Simulation summary

At the r²SCAN+rVV10 level, the band of the bend of OH bonded to Si (mixed with the motion of the slab's own bonds; the higher in wavenumber of 2 such; one mode per cell) on dehydrated amorphous SiO2 with strained, exposed Si and a free OH density of 1.4 nm⁻² (1.5 nm² supercell) (remark: such values missed their lab check in r2SCAN+rVV10; one small patch, and a learned potential made the glass) shows an ω_harm of 870 1/cm.
At the r²SCAN ΔSCF level, Ti on Si's site next to interstitial C in 4H-SiC in P63mc (4H polytype, charge +2, on the Si site with 4 C at 1.88 to 1.89 Å and the C site with 4 Si at 1.89 Å, atom: Si with 4 C at 1.84 to 1.89 Å, 1.9 Å from the defect) (remark: such values missed their lab check; the frozen core may make Si's shifts 10 to 20% too large) shows a Si 2p XPS chemical shift vs. the equivalent site in the defect-free crystal of 1.16 eV, a Si 2p BE shift referenced to the mean over Si sites in the pristine host of 1.18 eV, an initial-state contribution to the Si 2p core-level shift relative to the same site in the perfect crystal of 1.21 eV and a core-hole screening component of the silicon 2p XPS chemical shift vs. the same crystallographic site in the defect-free crystal of -0.05 eV.